Calculated properties

- SnIrHf (P-62m): r2SCAN meta-GGA ε2^inter(3 eV) 20, ε2^inter(5 eV) 15
- CaMn2Ga9 (P6/mmm): r2SCAN meta-GGA atomic volume 17.6 Å^3/atom
- Ba3RhO5 (P4/mbm): r2SCAN meta-GGA magnetic Curie temperature 39 K, mean-field transition temperature TMF 50 K, Curie–Weiss temperature 50 K, magnon band width 17 meV, magnon stiffness 55 meV Å², magnetic exchange stiffness (Aex) 0.41 pJ/m
- K3Li2PbF9 (P-3m1): HSE06 hybrid DFT computed smallest direct gap 3.89 eV, computed fundamental gap including spin–orbit effects 3.92 eV, computed spin-orbit-corrected direct band-gap energy 3.92 eV
- AgCu(NH3)4(SCN)3 (C2/m): r2SCAN+rVV10 N 2p orbital occupancy per atom 4.1, occupied N 2p band centre relative to the VBM -5.22 eV, H 1s orbital occupancy per atom 0.5, occupied H 1s band centre relative to the VBM -7.48 eV, S 3p orbital occupancy per atom 4.3, occupied S 3p band centre relative to the VBM -2.90 eV
- (H3O)I·2H2O (Cc): r2SCAN+rVV10 ΔEf -0.92 eV per atom
- Zn4Pt3RhLa2 (P-4m2): r2SCAN meta-GGA orbital-resolved DOS at EF for La 5d (eV⁻¹ per La atom) 0.80, orbital-resolved DOS at EF for La 4f (eV⁻¹ per La atom) 0.091, orbital-resolved DOS at EF for Rh 4d (eV⁻¹ per Rh atom) 0.37, orbital-resolved DOS at EF for Pt 5d (eV⁻¹ per Pt atom) 0.17, orbital-resolved DOS at EF for Zn 3d (eV⁻¹ per Zn atom) 0.009
- Bi4SeS2 (R-3m): r2SCAN+rVV10 orbital-resolved DOS at EF for Bi 6s (eV⁻¹ per Bi atom) 0.004, orbital-resolved DOS at EF for Bi 6p (eV⁻¹ per Bi atom) 0.16, orbital-resolved DOS at EF for Se 4p (eV⁻¹ per Se atom) 0.017, orbital-resolved DOS at EF for S 3p (eV⁻¹ per S atom) 0.027
- GaSc3N (Cmcm): r2SCAN meta-GGA (ρλ)_max (worst transport axis) 168 ×10⁻¹⁶ Ω m²
- Pd12Mg3Sc (P4/mmm): r2SCAN meta-GGA reflectance dip wavelength 670 nm, minimum reflectance of the dip 52 %
- Zr3Cr8Al (P1): r2SCAN meta-GGA Cr–Cr nearest-neighbor distance 2.44 Å, shortest Zr–Cr distance 2.88 Å, shortest Cr–Al distance 2.92 Å
- Cu4Pt2Pd3 (C2/m): r2SCAN meta-GGA ε2^inter(0.5 eV) 80, ε2^inter(0.75 eV) 58, ε2^inter(1 eV) 44, ε2^inter(1.25 eV) 39, ε2^inter(1.5 eV) 29, ε2^inter(2 eV) 20
- PaNaK2Br8 (P2/m): r2SCAN+rVV10 E above hull 81 meV/atom, cohesive energy 3.49 eV per atom, density ρ 3.59 g/cm^3, SOC-corrected formation energy -1.687 eV per atom
- GaCuTa (Amm2): r2SCAN meta-GGA average net Bader charge per Ta atom 0.73 e, average net Bader charge per Cu atom -0.45 e, average net Bader charge per Ga atom -0.28 e
- PdMgLa (Pmma): r2SCAN meta-GGA real relative permittivity (n² − k²) at 633 nm -7.5, imaginary part of the dielectric constant at a wavelength of 633 nm 16
- CrSbS2 (R-3m): r2SCAN meta-GGA orbital-resolved DOS at EF for Cr 3d (eV⁻¹ per Cr atom) 0.044, orbital-resolved DOS at EF for Sb 5s (eV⁻¹ per Sb atom) 0.042, orbital-resolved DOS at EF for Sb 5p (eV⁻¹ per Sb atom) 0.43, orbital-resolved DOS at EF for S 3p (eV⁻¹ per S atom) 0.027
- BaGa2Sn4 (Cmmm): r2SCAN meta-GGA average net Bader charge per Ba atom 1.28 e, average net Bader charge per Ga atom -0.17 e, average net Bader charge per Sn atom -0.24 e
- Ba3Zn2(BO3)3F (Pnma): r2SCAN meta-GGA atomic volume 14.0 Å^3/atom
- UGaBr5 (C2/c): r2SCAN+U onset of opposite-spin states below the top of the valence band 0.21 eV, spin splitting between the conduction band edges 1.02 eV
- AgTl2AsCl6 (I4/m): r2SCAN+rVV10 Tl 6s orbital occupancy per atom 2.0, occupied Tl 6s band centre relative to the VBM -4.20 eV, Tl 6p orbital occupancy per atom 0.7, Ag 4d orbital occupancy per atom 9.8, occupied Ag 4d band centre relative to the VBM -2.78 eV, As 4s orbital occupancy per atom 2.0
- Rh2ZrHfSb2 (Pm): r2SCAN meta-GGA average QTAIM atomic volume of Hf 14.8 Å3, average QTAIM atomic volume of Zr 14.8 Å3, average QTAIM atomic volume of Rh 21.7 Å3, average QTAIM atomic volume of Sb 25.5 Å3
- Fe2YLaSi4 (Pm): r2SCAN meta-GGA (ρλ)_max (worst transport axis) 51.3 ×10⁻¹⁶ Ω m²
- Zn3Lu (Pnma): r2SCAN meta-GGA ΔEf -0.37 eV per atom
- Zn23Zr6B (Fm-3m): r2SCAN meta-GGA principal component of the electric field gradient at the zirconium site -0.84 ×10²¹ V/m², η of the EFG at Zr 0.00, Zr NQCC (absolute value) 3.59 MHz, maximum zirconium nuclear quadrupole resonance (NQR) frequency 1.08 MHz, principal component of the electric field gradient at the boron site 0.00 ×10²¹ V/m²